Computed values

DFT-PBEsol gives InCuFe2S4 (space group I-42m, tetragonal) a cell volume per atom of 19 Å³ per atom. DFT-r2SCAN predicts that post-perovskite MgGeO3 (space group Cmcm) (-2% biaxial strain in the (100) plane) has a lattice parameter a of 2.825 Å, a lattice parameter b of 9.149 Å, a c of 6.793 Å, a volumetric mass density of 5.483 g/cm³, a mean nearest-neighbour distance of 1.912 Å and a minimum distance from Ge to its nearest neighbors of 1.863 Å. As measured, unstrained MgGeO3 (ilmenite, R-3) has a density of 4.97 g/cm³. DFT-PBEsol gives Co2FeSi (space group Fm-3m) (+3% uniaxial strain along [111]) a cell volume per atom of 11 Å³ per atom. revTPSS gives IrCo (space group Pm-3m, cubic) (remark: not the ground state; doubtful: it includes the strain energy of another functional's geometry) a formation energy from the elements of 0.3 eV/atom. DFT-r2SCAN gives lead monotelluride (PbTe) (space group P6_3/mmc, hexagonal) a G_Hill of 21.68 GPa, a Hill Young's modulus EH of 55.41 GPa, an elastic stiffness coefficient c11 of 57.20 GPa, an elastic stiffness coefficient c12 of 28.01 GPa and an elastic stiffness coefficient c13 of 33.20 GPa. Measurements on PbTe (Fm-3m) find a Young's modulus of 58 GPa. Measurements on PbTe (rock salt, Fm-3m) find a shear modulus of 21.1 GPa (ultrasonic sound velocity). r2SCAN+rVV10 gives HfMo3Se2Te6 (space group P3m1, trigonal) a cell volume per atom of 26 Å³ per atom. DFT-PBEsol gives CrCuPd6 (space group P4/mmm, tetragonal) (remark: not the ground state) a lowest optical phonon frequency at Γ (imaginary shown as negative) of 64.13 cm⁻¹. DFT-PBEsol predicts that CoSn (space group P2_1/c, monoclinic) (on the lattice of IrSn) has a mean nearest-neighbour distance of 2.634 Å and a mean Co-site bond distance (CN = 13) of 2.974 Å. DFT-r2SCAN predicts that Ba2GaO3Br (space group P4/nmm) has a formation energy from the elements of -2.6 eV/atom. CHGNet 0.3.0 (machine-learned potential) gives NaNCO (space group R3m, rhombohedral) (at 8 GPa) (remark: without LO-TO splitting) a highest-frequency Γ mode without LO–TO splitting of 2270 cm⁻¹. DFT-PBEsol gives Y2CoPt3Si4 (space group P-4m2, tetragonal) a total magnetic moment per atom of 0.1 μ_B/atom. DFT-PBEsol predicts that NbOF2 (space group P4/mmm) has a DOS within ~0.2 eV of EF of 0.442 states/eV per atom, a mean carrier speed at the Fermi energy of 4.609 10⁵ m/s, a G_Hill of 56.50 GPa, a Hill Young's modulus EH of 149.8 GPa, an elastic stiffness coefficient c11 of 315.5 GPa and an elastic stiffness coefficient c12 of 20.74 GPa. v2-sregTM predicts that Y2Hf3ScRh6 (space group I4mm) has a DOS within ~0.4 eV of EF of 0.687 states/eV per atom. HISS gives C5FeO5 (space group C2/c, monoclinic) (-2% biaxial strain in the (001) plane) a computed smallest valence-to-conduction band gap at the same k-point of 5.482 eV. DFT-HSE06 gives Cs2LiInCl6 (space group Fm-3m, cubic) a computed smallest valence-to-conduction band gap at the same k-point of 4.308 eV. DFT-r2SCAN gives Ba3CaHf2S8 (space group P-3m1) a cell volume per atom of 30 Å³ per atom. DFT-HSE06 gives Cu3Sn2Sb (space group P4/mmm) a computed energy gap of 0.0 eV. PET-OMat-S (machine-learned potential) gives Co6HfTaTiSi6 (space group Fmm2, orthorhombic) a lowest optical phonon frequency at Γ (imaginary shown as negative) of 69.14 cm⁻¹. DFT-r2SCAN predicts that TiCuB (space group P-3m1, trigonal) has a cell volume per atom of 12 Å³ per atom. PET-OMAD-S (machine-learned potential) gives InScZnO4 (space group R3m, rhombohedral) (-1% biaxial strain in the (0001) plane) a strain energy of 2.693 meV/atom and a mean in-plane stress σ∥ (positive = tensile) of -3.487 GPa. PBEsol+DMFT gives Zr2MoC2 (space group P4/mbm) a maximum long-time d-shell magnetic moment in the paramagnetic phase of 0.064 μ_B, a largest instantaneous d-electron local moment of 1.707 μ_B and a quasiparticle mass enhancement 1/Z of 1.046. DFT-PBEsol gives In2Ga3N3Sb2 (space group R3m, rhombohedral) a DOS within ~0.2 eV of EF of 0.212 states/eV per atom. SOGGA predicts that Ni3AuO (space group Pm-3m, cubic) has a formation energy from the elements of -0.2 eV/atom. PET-OMAD-S (machine-learned potential) predicts that ordered Y2Si0.5Ge0.5Te (space group Cmmm, orthorhombic) has a cell volume per atom of 26 Å³ per atom. BEEF-vdW predicts that Ca3ScNSb2 (space group Immm, orthorhombic) (+1% uniaxial strain along [010], other dimensions held) has a DOS within ~0.2 eV of EF of 0.032 states/eV per atom, a strain energy of 0.863 meV/atom and a uniaxial stress σ (positive in tension) of 1.158 GPa. SevenNet-l3i5 (machine-learned potential) predicts that Na3RuF7 (space group Cm) has a bulk modulus of 28 GPa. DFT-HSE06 gives HfSeBr2 (space group R3m, rhombohedral) (remark: doubtful) an electron effective mass of 2.50 mₑ. DFT-HSE06 predicts that CoNi2CuSn4 (space group P3m1) (+2.25% shear strain between [0001] and [11-20]) has a computed energy gap of 0.0 eV. DFT-r2SCAN gives half-Heusler TiPtGe (+1.2% shear strain between [001] and [110]) a computed smallest valence-to-conduction band gap at the same k-point of 1.953 eV. rMS-RPBEl predicts that VNiBi (space group P6_3/mmc, hexagonal) (remark: not the ground state; doubtful: it includes the strain energy of another functional's geometry) has a formation energy from the elements of 0.2 eV/atom. HSE06+D3 gives C4H8N2S3 (space group P2_1, monoclinic) (at 3 GPa) a computed smallest valence-to-conduction band gap at the same k-point of 2.317 eV. PET-OMat-S (machine-learned potential) predicts that NpNi2Sn2 (space group I4/mmm) has a formation energy from the elements of -0.1 eV/atom.